When KBr₃(001) in #2 (7.0 Å thin film) is calculated with N12-SX, the ionization potential is 6.79 eV. We ran PET-OMAD-S (machine-learned potential) on a neutral lithium interstitial (Liᵢ) in PtInF₆ in #2 (32-atom cell, μi = μi(pure element)) and found that its formation energy is -3.41 eV. When Ta₅W₄(110) in #139 (13.7 Å thin film) is calculated with r²SCAN, the ⟨dNN⟩ is 2.745 angstrom, the distance between the top and bottom atomic planes of the slab is 11.32 angstrom and the separation of the closest pair of atoms is 2.734 angstrom. We ran PBEsol on a thin film exposing the (10-10) face of Mn₃Cu₄Ge₂ (≈12-Å-thick layer with the outermost Cu substituted by Ni, indices in the ordered crystal's lattice basis) and found that its ⟨dNN⟩ is 2.442 angstrom, its out-of-plane distance between the outermost atoms is 10.15 angstrom and its distance from a substituent to the closest unsubstituted atom of the slab is 2.427 angstrom. When a neutral Zr-on-V antisite in Zr2VNi3 in R-3m (24-atom cell, from the pure elements) is calculated with PET-OMat-S (machine-learned potential), the formation energy is 0.41 eV. When Ti₄Ru(10-10) in #166 (6.4 Å thin film) is calculated with r²SCAN, the electron work function is 3.47 eV. When Ti substituting for Ac in RbNa2AcI6 in R3 (1 in 4) is calculated with r²SCAN, the unit cell dimension a is 8.262 angstrom, the unit cell dimension c is 22.62 angstrom, the mean distance between the dopant and its 6 nearest neighbours is 2.862 angstrom and the per-atom volume change ΔV/V0 is -2.699 %. We ran r²SCAN on ordered Zr₀.₇₅Ti₀.₂₅As(11-20) in #156 (7.5 Å thin film) and found that its electron work function is 4.12 eV. When tellurium incorporated on the arsenic sublattice (Te_As) (site 1 of 3) in ordered Ga₀.₈Al₀.₂As in #119 (1 out of 15) is calculated with r²SCAN, the unit cell dimension a is 4.040 angstrom, the unit cell dimension c is 28.59 angstrom, the mean distance between the dopant and its 4 nearest neighbours is 2.702 angstrom and the per-atom volume change ΔV/V0 is 2.455 %. When tellurium incorporated on the tin sublattice (Te_Sn) in stannite Cu₂CdSnS₄ (1 out of 4) is calculated with r²SCAN, the calculated widest DOS gap near the Fermi level EF is 0.561 eV and the calculated energy separation between the highest filled and lowest empty states is 0.561 eV. In experiments on undoped Cu2CdSnS4 (I-42m), the band gap is 1.37 eV. We ran PBEsol on a neutral beryllium-on-cadmium antisite defect (Be_Cd) in BeCdSSe in #156 (36-atom cell, μi = μi(pure element)) and found that its formation energy is -0.93 eV. We ran PET-OMat-S (machine-learned potential) on Zr₅TaIr₂ in #115 and found that its ΔEf is -0.44 eV per atom. When hafnium incorporated on the tantalum sublattice (Hf_Ta) in TaIrSi in #62 (1 out of 8) is calculated with r2SCAN+SOC, the mean density of states in a window of roughly ±0.4 eV centred on EF is 0.314 states/eV per atom. When Ti₂TaNbC₃(11-20) in #160 (6.2 Å thin film) is calculated with r²SCAN, the electron work function is 3.49 eV. When a neutral vacant phosphorus site (Va_P) in CaRuFeP₂ in #119 (25-atom cell, μi = μi(pure element)) is calculated with BLYP (remark: doubtful: it includes the strain energy of another functional's geometry), the formation energy is 2.98 eV. We ran HSE06 on V₈Ru(110) in #139 (12.6 Å thin film) and found that its calculated energy gap is 0.00 eV.